With r2SCAN, we obtain for the (100) surface of BeGeSi29N40 in Pm a surface energy of 2.56 J/m2.
Measurements on ZnTe (F-43m) find a formation enthalpy of -28.1 kcal/mol (298 K). Calculations on ZnTe in F-43m with r²SCAN+rVV10 yield an E_f of -0.53 eV atom⁻¹.
Calculations on K2Ti4O9 in C2/m, No. 12 with r²SCAN+rVV10 yield a magnetization M of 0.00 Bohr magnetons per atom.
With r²SCAN+rVV10, we obtain for Cs4Ag2VAsTe8 in P-1, No. 2 a density of 5.11 g/cm3, a formation energy with respect to competing phases of 54 meV/atom and a cohesive energy of 2.99 eV atom⁻¹.
Calculations on GaHfTe in P4/nmm, No. 129 with r2SCAN yield a magnetization M of 0.00 Bohr magnetons per atom.
Calculations on the (010) LiSr6La2V3O16 surface in Cm, No. 8 with r²SCAN+U yield a ΔE_H* (anion site) of -1.11 eV.
With r2SCAN, we obtain for CaLaZn(PO4)F4 in I-4, No. 82 a calculated band-gap energy of 5.17 eV.
With r2SCAN, we obtain for Hf6Pd4Pt4Al3Sn3 in P-4m2, No. 115 an E_f of -0.96 eV atom⁻¹.
With r2SCAN, we obtain for ordered Rb0.5Li0.5O in P21/c, No. 14 a volume per atom of 14.7 A^3/atom.
With r2SCAN, we obtain for Sr3BiCuTi3O12 in Cc a density of 6.05 g/cm3 and a cohesive energy of 5.79 eV atom⁻¹.
With DD-r²SCANH with spin-orbit coupling, we obtain for Mg4TaNbN6 in C2, No. 5 a DD-r²SCANH direct–fundamental gap difference Eg,dir − Eg of 0.42 eV.
With r2SCAN, we obtain for YMn4Al8 in I4/mmm, No. 139 a magnetization M of 0.00 Bohr magnetons per atom.
Calculations on Zr2SiTeSe in P4/nmm, No. 129 with r2SCAN yield a volume per atom of 21.5 A^3/atom.
Experiment gives HgS (F-43m) a formation enthalpy of -53.6 kJ/mol (black, cubic). Calculations on beta-HgS in F-43m with r²SCAN+rVV10 yield an E_f of -0.20 eV atom⁻¹.
With r2SCAN, we obtain for Pr2ZrS5 in Pnma, No. 62 a volume per atom of 21.9 A^3/atom.
Calculations on Ba2La8Al2Sb2O3 in I4/mmm, No. 139 with r²SCAN+rVV10 yield a shear modulus of elasticity of 32 GPa and a Young's modulus E of 81 GPa.
Calculations on Ca7PtGa16Se16S16 in P2, No. 3 with PBEsol yield a B0 of 36 GPa.
Calculations on Rb7Hg4TlTe4 in P-43m with r²SCAN+rVV10 yield an E_f of -0.81 eV atom⁻¹.
Calculations on CsCdGa3Sn4Te4 in P-3m1, No. 164 with r²SCAN+rVV10 yield an E_f of -0.35 eV atom⁻¹.
Calculations on the (010) Mn3N surface in Cmmm, No. 65 with r2SCAN (remark: on (010), next to Mn) yield a final-state energy for H2O dissociation onto adjacent sites (r2SCAN) of -0.69 eV.
Calculations on B4As3S4 in P-3, No. 147 with r²SCAN+rVV10 yield an E_f of -0.34 eV atom⁻¹.
Calculations on FeSi22O44(PO4) in P1 with PBE0 (remark: the magnetic order is undecided) yield a maximum on-site magnetic moment of 3.82 μB and a net magnetization of 0.06 T.
With r2SCAN, we obtain for CdAl4B7 in P-3m1 a volume per atom of 9.9 A^3/atom.
With r2SCAN, we obtain for Ag2HgGeSe2S2 in P21 (no spin) an E_f of -0.27 eV atom⁻¹.